Computed values

InScSTe2, sheet, +2% biaxial strain in its plane
functional: PBEsol
remark: without LO-TO splitting
highest Γ-point phonon frequency: 262 1/cm

tetrataenite (FeNi), under uniaxial strain of -0.75% in the [001] direction
functional: CHGNet 0.3.0 (machine-learned potential)
remark: without LO-TO splitting
highest Γ-point phonon frequency: 154 1/cm

PdFeZr (Imma)
functional: PET-OMat-S (machine-learned potential)
remark: without LO-TO splitting
highest Γ-point phonon frequency: 304 1/cm

SnSiO4 (Cmmm), +0.5% biaxial strain in the (010) plane
functional: PBEsol
remark: without LO-TO splitting
highest Γ-point phonon frequency: 816 1/cm